We ran r2SCAN molecular dynamics on one impact of a neutral 25 eV He atom on bare W(100) (incident along the normal, on a line that passes 0.77 Å from W at the top and 1.23 Å from W 1.5 Å below the top, slab at 0 K, depths below the host's highest atom, negative above it) (remark: one trajectory, not a mean) and found that its ΔPE at 0.4 fs is 0.03 eV, its ΔPE at 2.2 fs is 0.12 eV, its ΔPE at 4.1 fs is 0.32 eV, its ΔPE at 6 fs is 1.21 eV, its ΔPE at 8.1 fs is 10.85 eV and its ΔPE at 10.4 fs is 6.61 eV.

When the electron-attachment-induced cleavage of vapor-phase SeCl3 into neutral SeCl2 and the atomic chlorine anion is calculated with PBE0-D3(BJ)//ωB97X-D3(BJ) (remark: not checked against measurements), the thermochemical threshold Eth(0 K) is -2.23 eV.

We ran DD-PBE0 on HSE06 geometries on the complex formed by a substitutional gold atom and a substitutional boron atom in Si (charge +1, spin 1/2, about C3v symmetry, nucleus: Si with 4 Si at 2.35 to 2.38 Å, 6.2 Å from the atom with the most spin, mean of 3 alike) (remark: sensitive to the k-mesh; the isotropic part lacks core polarization) and found that its isotropic hyperfine constant a(²⁹Si) is -9.30 MHz and its b(²⁹Si) (A∥ = a + 2b) is -3.64 MHz.

When the gas-phase reaction RuCp2 + Si(OH)3(Si(OH)3) → Ru(Si(OH)3)Cp + Si(OH)3(cyclo[CHCHCHCHCH]) (second reactant: a molecular model of an oxygen vacancy, which is an Si-Si bond; surface modeled: silica) is calculated with PBE0-D3(BJ)//ωB97X-D3(BJ) (remark: not checked against measurements; the new group bends back onto the metal, which a surface may not allow), the heat of reaction ΔH at 298 K is 282.5 kJ mol⁻¹.

When a Si dangling bond (backed by three Si, a model of the Pb1 centre) near the interface of SiO2 on Si(001) (model 3) (1.0 Å into the Si from interface 1, total charge +1, reaction: Si-H → bare Si + H in a nearby bond) is calculated with HISS (remark: one path at one site in one model; the same calculation in HSE06 missed its lab check), the backward barrier is 0.64 eV.

We ran transition-state theory on r2SCAN+rVV10 on the reaction HfCl4 → HfCl3* + Cl* at a full inhibitor layer of bis(dimethylamino)dimethylsilane (bound by SiMe2(NMe2)2 → SiC6H17N2* + ½ H2; 0.7 per nm²) on pristine Co(0001) (A = 1.47 nm², P = 10 Pa) (remark: not checked against measurements; with estimated vibrations) and found that its Arrhenius activation energy Ea with the adsorbed state as initial state, T = 250 °C is 0.36 eV, its log10 of the prefactor of the reaction from the adsorbed state in s⁻¹ at 250 °C is 13.1, its log10 of the first-order rate constant for reaction of the adsorbed species, in s⁻¹, at 250 °C is 9.7, its log10(k_rev/s⁻¹) at 250 °C is 8.4 and its log10(r_fwd / s⁻¹) per site at 250 °C, reverse reaction neglected is 4.1.

When a full inhibitor layer of 1,3-dimethylimidazol-2-ylidene (bound by IMe → C5H7N2* + ½ H2) on bare Mo(110) (1.54 nm² cell, 2.6 molecules per nm²) is calculated with r2SCAN+rVV10, the mean interatomic distance of the C-Mo bonds to the surface is 2.40 angstrom, the mean interatomic distance of the N-Mo bonds to the surface is 2.15 angstrom, the mean Bader (QTAIM) charge of a molecule's largest adsorbed fragment is -1.41 e and the difference in cell dipole moment, inhibited minus uninhibited surface (positive if its positive end points outward) is 2.01 e Å.

We ran r2SCAN on a vacancy on O's site in bixbyite In2O3 (Ia-3) (neutral) (remark: a lower structure may have been missed; this charge state may not be the stable one) and found that its distance from the vacancy to the nearest In atom is 2.08 angstrom, its vacancy–In distance (2nd nearest In atom) is 2.20 angstrom, its d(vacancy–In) for the 3rd closest In is 2.29 angstrom and its separation between the vacancy and its 4th closest In atom is 2.31 angstrom.

When an In atom (neighbours O at 2.07, 2.11, 2.12, 2.18 and 2.52 Å; nearest metal In at 3.10 Å; 2.43 Å from the defect) at an O vacancy (charge +1; the missing O was bonded to 4 In; nearest metals In at 2.1 Å, In at 2.3 Å, In at 2.4 Å, In at 2.4 Å and Zn at 3.3 Å) in amorphous In-Zn-O with In:Zn = 1:1 is calculated with HSE06 on r2SCAN geometries (remark: not checked against measurements; a learned potential made the glass; it may ionize in a larger cell; this method's Ga and In couplings were 30 to 70% too small in two measured radicals; the isotropic part lacks core polarization; this form is never the stable one in HSE06), the isotropic hyperfine constant A_iso of ¹¹⁵In is 255 MHz, the smallest-magnitude eigenvalue of the In-115 hyperfine matrix is 250 MHz, the ¹¹⁵In A-tensor principal value (middle by absolute value) is 250 MHz and the A_max(¹¹⁵In) (hyperfine principal value of largest magnitude) is 264 MHz.

We ran a collision-limit estimate on PBE0-D3(BJ) on the gas-phase reaction S(NEt2)2 → S(NEt2) + NEt2 (remark: not checked against measurements) and found that its log10 of the upper-bound first-order rate constant (s⁻¹) in the high-pressure limit at 200 °C is 0.1, its log10 of the upper-bound first-order rate constant (s⁻¹) in the high-pressure limit at 300 °C is 3.6 and its log10 of the upper-bound first-order rate constant (s⁻¹) in the high-pressure limit at 400 °C is 6.1.

We ran r2SCAN on Zn-site-doped ZnO (P63mc, [Mo]/([Mo]+[Zn]) = 2.78%, N_Mo = 1.2×10²¹ cm⁻³) (neutral impurities periodically arranged on sites of 3m symmetry, undoped crystal's r2SCAN cell dimensions, no spin-orbit interaction) (remark: the same calculation in HSE06 missed its lab check) and found that its conduction-electron optical mass m_opt is 0.605 m_e and its unscreened plasma energy ħω_p is 2.31 eV.

We ran ωB97M-V//ωB97X-D3(BJ) on the gas-phase dissociative ionization e⁻ + InMe3(C2H4) → InMe3 + C2H4⁺ + 2 e⁻ (remark: not checked against measurements) and found that its thermochemical threshold Eth(0 K) is 10.51 eV.

When a Ga atom (bonded to 4 O at 1.84 to 1.90 Å) in a-InGaZnO (In:Ga:Zn = 4:2:3) (pristine structure from quench run 3) is calculated with LAK on r2SCAN geometries (remark: such values missed their lab check; a learned potential made the glass), the ⁷¹Ga quadrupolar coupling constant C_Q is -21.1 MHz.

We ran RPBE on Cu substituting for Co at the Σ5 (310)[001] symmetric tilt grain boundary in fluorite CoSi2 (1.12 solute atoms/nm²) (remark: not checked against measurements; a lower structure may exist) and found that its segregation energy relative to the equivalent site in bulk CoSi2 (negative if bound), most stable site is -0.74 eV.

When Sb_Se point defect in suspended monolayer InSe is calculated with dielectric-dependent range-separated hybrid r2SCAN, the largest stable q (signed) is 1 e and the minimum stable charge state is -1 e.

We ran rev-vdW-DF2//r2SCAN+rVV10 on the etch step (*O)3Si(CH3) + HCl(g) → (*O)2SiCl(CH3) + *OH (HCl breaking the Si-O back bond) on a-SiO2 with a surface Si-CH3 concentration of 4.1 × 10¹⁴ cm⁻² (Si center with bond distances of 1.62, 1.64 and 1.67 Å to O and 1.85 Å to C before reaction, 1.62 Å bond cleaved, 1.45 nm² simulation cell) (remark: r2SCAN+rVV10 missed its lab check on barriers; a higher saddle may lie on the way; may include the release of crowding strain; one patch of a glass that a learned potential made; one site of one small amorphous model; the saddle covers only part of the step) and found that its reaction barrier measured from the adsorbed initial state is 1.12 eV, its transition state energy ETS referenced to the free reactants is 0.81 eV and its backward barrier is 0.26 eV.